Task: estimate the vdW-DF2 result for a (1 0 1)-oriented surface of La2Y4Sn3O2 (I4/mmm) (13.7 Å thick film).
Answer: work function 2.30 eV

Task: estimate the PBEsol result for a neutral Al vacancy in Rh7Al (Fm-3m) (Al-rich limit, 32-atom supercell).
Answer: formation energy 3.92 eV

Q: What does PBEsol give for a neutral O vacancy (site 3 of 3) in BaCoS2O8 (C2/m) (supercell size: 36 atoms)?
A: The net spin moment of the cell is 9 μB and the largest spin moment on one atom is 2.571 μB.

Q: What does HSE06 give for a neutral N vacancy (next to 2 Ta) in La2TaN3O (Immm) (35-atom cell) (remark: doubtful)?
A: The net spin moment of the cell is 0.250 μB and the largest spin moment on one atom is 0.025 μB.

Task: estimate the r2SCAN result for a sheet of In2Ga4Te5Se (remark: doubtful).
Answer: electron affinity 3.54 eV

Task: estimate the HISS result for In2SSe2 (C2/m) (remark: doubtful).
Answer: hole mass (harmonic mean over directions) 0.699 m_e

Q: What does r2SCAN give for Be3ZnSeTe3 (Pmm2)?
A: The shear modulus (Hill average) is 39.15 GPa, the Young's modulus (Hill average) is 96.71 GPa, the Poisson's ratio (Hill average) is 0.235, the longitudinal speed of sound in a polycrystal is 4.706 km/s, the transverse speed of sound in a polycrystal is 2.769 km/s and the elastic Debye temperature is 323.5 K.

Task: estimate the PBEsol result for Ti substituting for Ta (site 3 of 3) in Ta3NbMo4 (P4/mmm) (1 in 12).
Answer: density of states within about 0.4 eV of the Fermi level 0.749 states/eV per atom

Task: estimate the PBEsol result for the (001) surface of monoclinic NaSbS2 (C2/c) (14.2 Å film).
Answer: surface energy 0.25 J/m²

Task: estimate the PBE0-1/3 result for a Bi substitutional on Zn in Ba2ZnO3 (C2/c) (1 out of 4) (remark: doubtful).
Answer: calculated widest gap near the Fermi level 2.479 eV

Q: What does optB88-vdW give for a (10-10) film of ScRuIn (about 11 Å thick (on the ordered crystal's own axes), with Si for the outermost In)?
A: The work function is 4.47 eV.

Task: estimate the r2SCAN result for a neutral H interstitial in CoPd9Cu2 (P4/mmm) (48-atom cell) (remark: not the ground state; doubtful).
Answer: net spin moment of the cell 15.96 μB

Task: estimate the PET-OMat-S (machine-learned potential) result for a (0 0 1)-oriented surface of Nb4Au (C2/m) (5.4 Å thick film).
Answer: surface energy 1.84 J/m²

Task: estimate the r2SCAN result for a (11-20)-oriented surface of potassium sulfhydrate (R3m) (7.4 Å thick film).
Answer: electron affinity 1.32 eV

Q: What does HSE12 give for neutral C at an interstitial site in V2MoFe (P4/mmm) (supercell size: 32 atoms) (remark: doubtful: the average over energy may be far from the value at the Fermi level itself, and can even change the other way)?
A: The density of states within about 0.4 eV of the Fermi level is 0.272 states/eV per atom.

Task: estimate the WC result for a (11-20)-oriented surface of LaAu2ZnAl2 (P-3m1) (8.8 Å thick film).
Answer: work function 3.66 eV